| Formula | Space group | Theory | Mean distance between the platinum site and the 12 closest atoms [Å] |
|---|---|---|---|
| Cu3PtZn | C2/c | DFT-r2SCAN | 2.623 |